ZrTeS in P63mc, hexagonal was studied in r2SCAN+rVV10, where its real dielectric function ε1(633 nm) equals 0.44 and its imaginary dielectric function ε2(633 nm) equals 9.2.
Within r²SCAN, Pt5Zn2Al in Pbam is found to have a ħω_p (intraband, unscreened) of 3.98 eV, a minimum principal-axis bare plasma energy ħω_p,min of 3.54 eV, a lowest-energy plasmon of 18.26 eV, a −ε1/ε2 at 633 nm of 0.47, a fraction of incident sunlight absorbed by an opaque specimen of 35 % and a daylight transmittance of a 10 nm film of 20 %.
Within r²SCAN, RhAg2KF6 in R-3, rhombohedral is found to have an E_hull of 31 meV atom⁻¹, an atomization energy per atom of 3.56 eV atom⁻¹ and a crystal density of 5.05 g/cm^3.
In experiments on V3O5 (P2/c), the electronic permittivity is 3.3 (semiconducting low-temperature phase, single crystal, 296 K, reflectance spectra). Within r2SCAN+U shifted to the HSE06 gap, Magnéli phase trivanadium pentoxide in P2/c, monoclinic is found to have a static refractive index n(0) of 2.66, a clamped-ion dielectric permittivity ε(∞) of 7.10, a refractive index at 589 nm of 3.48, a birefringence Δn at long wavelengths of 0.282, a birefringence value (Δn) at λ = 589 nm of 0.623 and a direct absorption edge (α = 1 μm⁻¹) of 1.87 eV.
Within r²SCAN, Hg4Rb3F12 in Im-3, cubic is found to have a shear modulus G of 17.1 GPa, a tensile modulus of 46.6 GPa, a Poisson's ratio (μ) of 0.36, a crystal density of 5.99 g/cm^3, a bulk modulus under hydrostatic loading of 57.6 GPa and an AU of 0.41.
Ni2Y3B2N3 in I4/mmm, tetragonal was studied in r²SCAN, where its shear modulus G equals 117 GPa, its tensile modulus equals 291 GPa, its Poisson's ratio (μ) equals 0.24, its crystal density equals 6.18 g/cm^3, its bulk modulus under hydrostatic loading equals 188 GPa and its AU equals 0.22.
RhPt2Si in C2/m, monoclinic was studied in r²SCAN, where its D(EF) equals 0.74 per eV per atom.
Au5Cr in Amm2, orthorhombic was studied in r²SCAN, where its Cr spin moment magnitude (with SOC) equals 3.74 Bohr magnetons.
Within r2SCAN+U, MoAgF6 in P-1, triclinic is found to have a stiffness matrix element C11 of 20.7 GPa, a stiffness matrix element C12 of 8.5 GPa, a stiffness matrix element C13 of 11.3 GPa, a stiffness matrix element C22 of 19.1 GPa, a stiffness matrix element C23 of 13.0 GPa and a stiffness matrix element C33 of 20.3 GPa.
Within r2SCAN+rVV10, lead oxalate in P-1, triclinic is found to have a DOS effective mass md* of the conduction band of 3.2 mₑ, a conduction-band effective DOS at room temperature of 1.4e+20 cm^-3, a spacing of the two lowest CBs of 0.11 eV, an effective hole mass of 1.7 mₑ, a hole DOS effective mass of 3.6 mₑ and a VB effective density of states at room temperature of 1.7e+20 cm^-3.
C4H6FN3Zn in I-42d, tetragonal was studied in r2SCAN+rVV10, where its DOS effective mass md* of the conduction band equals 2.8 mₑ, its conduction-band effective DOS at room temperature equals 1.2e+20 cm^-3, its spacing of the two lowest CBs equals 0.09 eV, its effective hole mass equals 5.0 mₑ, its hole DOS effective mass equals 13 mₑ and its VB effective density of states at room temperature equals 1.2e+21 cm^-3.
Within r2SCAN+rVV10 shifted to the HSE06 gap, CdTl6I2Br6 in Fm-3m, cubic is found to have a static refractive index n(0) of 2.14, a clamped-ion dielectric permittivity ε(∞) of 4.58, a refractive index at 589 nm of 2.26, an Abbe value of 12, a direct absorption edge (α = 1 μm⁻¹) of 3.21 eV and a calculated optical absorption onset relative to Eg of 0.14 eV.
BaAl4O7 in Pnma was studied in r²SCAN, where its Vzz(Ba) equals -9.23 ×10²¹ V/m², its Ba-site field-gradient asymmetry parameter equals 0.35, its magnitude of the Ba quadrupole coupling constant equals 52.7 MHz and its frequency of the uppermost Ba NQR line equals 26.9 MHz.
Rb3Li2ZnF9 in P-3m1 was studied in r²SCAN, where its first-neighbor distance r(Li–F) equals 1.88 Å, its first-neighbor distance r(Zn–F) equals 1.91 Å and its first-neighbor distance r(Rb–F) equals 2.89 Å.
BiSc4Sb2Se in P2/m, monoclinic was studied in r²SCAN, where its L* value equals 70, its colour parameter a* equals 0.00, its yellowness (b*) equals -1 and its C* value in CIELAB color space equals 1.
ZnCoFeNb in F-43m, cubic was studied in r²SCAN, where its Nb 4d partial density of states at the Fermi level per eV per Nb atom equals 0.25, its Fe 3d partial density of states at the Fermi level per eV per Fe atom equals 0.79, its Co 3d partial density of states at the Fermi level per eV per Co atom equals 0.37 and its Zn 3d partial density of states at the Fermi level per eV per Zn atom equals 0.015.